First-principles data

We ran DFT-r2SCAN on glassy Te0.57Si0.43 (remark: a learned potential made the glass) and found that its static dielectric constant is 10.7.

We ran DFT-r2SCAN on glassy Al0.42La0.36Hf0.11Ti0.11O1.61 (remark: a learned potential made the glass) and found that its static dielectric constant is 17.2.

When glassy Si0.5Y0.32B0.18O1.75 is calculated with DFT-r2SCAN (remark: a learned potential made the glass), the static dielectric constant is 8.09.

When glassy Se0.53Ge0.47 is calculated with DFT-r2SCAN (remark: a learned potential made the glass), the static dielectric constant is 20.2.

When glassy Zn0.72In0.2Sn0.08Ox is calculated with DFT-r2SCAN (remark: a learned potential made the glass), the static dielectric constant is 14.1.

We ran DFT-r2SCAN on glassy La0.48Ti0.31Nb0.21O1.86 (remark: a learned potential made the glass) and found that its static dielectric constant is 24.0.

When glassy Hf0.44Ta0.33Y0.23O2.05 is calculated with DFT-r2SCAN (remark: a learned potential made the glass), the static dielectric constant is 20.1.

When glassy zirconium hafnium oxynitride (Hf/(Zr+Hf) = 0.44, N/(N+O) = 0.2) is calculated with DFT-r2SCAN (remark: a learned potential made the glass), the static dielectric constant is 24.7.

We ran DFT-r2SCAN on glassy Sn0.66Mg0.25Si0.09O1.75 (remark: a learned potential made the glass) and found that its static dielectric constant is 12.1.

When glassy Zr0.8Y0.13Al0.07O1.9 is calculated with DFT-r2SCAN (remark: a learned potential made the glass), the static dielectric constant is 21.8.

When glassy Pb0.26Al0.17Bi0.12Te0.45O1.59 is calculated with DFT-r2SCAN (remark: a learned potential made the glass), the static dielectric constant is 18.0.

We ran DFT-r2SCAN on glassy silicon calcium zirconium oxynitride (Ca/(Si+Ca+Zr) = 0.28, Zr/(Si+Ca+Zr) = 0.14, N/(N+O) = 0.07) (remark: a learned potential made the glass) and found that its static dielectric constant is 9.02.

When non-crystalline (SnO₂)₀.₆₇₇(Ga₂O₃)₀.₀₇₅(WO₃)₀.₁₅₁(HfO₂)₀.₀₉₇ is calculated with DFT-r2SCAN (remark: a learned potential made the glass), the static dielectric constant is 14.2.

We ran DFT-r2SCAN on glassy Te-Ge-Si (25 at.% Ge and 25 at.% Si, balance Te) (remark: a learned potential made the glass) and found that its static dielectric constant is 17.4.

When glassy In0.5Zn0.44Zr0.06O1.31 is calculated with DFT-r2SCAN (remark: a learned potential made the glass), the static dielectric constant is 15.7.

When amorphous Si64B24Al7P5 oxide is calculated with DFT-r2SCAN (remark: a learned potential made the glass), the static dielectric constant is 3.87.

We ran DFT-r2SCAN on glassy zirconium hafnium oxynitride (Hf/(Zr+Hf) = 0.38, N/(N+O) = 0.38) (remark: a learned potential made the glass) and found that its static dielectric constant is 28.2.

We ran DFT-r2SCAN on glassy La0.4Ti0.32Ta0.28O1.94 (remark: a learned potential made the glass) and found that its static dielectric constant is 22.1.

When glassy La0.5Ti0.5O1.75 is calculated with DFT-r2SCAN (remark: a learned potential made the glass), the static dielectric constant is 23.9.

When glassy In0.56Sn0.29W0.15O1.87 is calculated with DFT-r2SCAN (remark: a learned potential made the glass), the static dielectric constant is 15.0.

We ran DFT-r2SCAN on glassy Se0.61Ge0.21As0.09Te0.09 (remark: a learned potential made the glass) and found that its static dielectric constant is 9.55.

We ran DFT-r2SCAN on amorphous Si54Al46 oxide (remark: a learned potential made the glass) and found that its static dielectric constant is 5.62.

When glassy Hf0.51Zr0.4Sr0.09O1.91 is calculated with DFT-r2SCAN (remark: a learned potential made the glass), the static dielectric constant is 19.1.

We ran DFT-r2SCAN on glassy hafnium silicon aluminum oxynitride (Si/(Hf+Si+Al) = 0.34, Al/(Hf+Si+Al) = 0.26, N/(N+O) = 0.5) (remark: a learned potential made the glass) and found that its static dielectric constant is 14.8.

When glassy Ta0.52Ga0.25Pb0.23O1.9 is calculated with DFT-r2SCAN (remark: a learned potential made the glass), the static dielectric constant is 17.5.

We ran DFT-r2SCAN on glassy Si0.54Na0.3Zr0.16O1.55 (remark: a learned potential made the glass) and found that its static dielectric constant is 7.42.

We ran DFT-r2SCAN on glassy silicon boron oxynitride (B/(Si+B) = 0.22, N/(N+O) = 0.21) (remark: a learned potential made the glass) and found that its static dielectric constant is 4.57.

We ran DFT-r2SCAN on amorphous Ge44As16In9Se31 (remark: a learned potential made the glass) and found that its static dielectric constant is 21.9.

We ran DFT-r2SCAN on glassy Nb0.5Ta0.5O2.5 (remark: a learned potential made the glass) and found that its static dielectric constant is 23.4.

We ran DFT-r2SCAN on amorphous Sn31Si30In21Zn18 oxide (remark: a learned potential made the glass) and found that its static dielectric constant is 11.2.

When glassy Sn0.52Ga0.27In0.11Zn0.1O1.71 is calculated with DFT-r2SCAN (remark: a learned potential made the glass), the static dielectric constant is 13.6.

When glassy Al0.57B0.43O1.5 is calculated with DFT-r2SCAN (remark: a learned potential made the glass), the static dielectric constant is 6.35.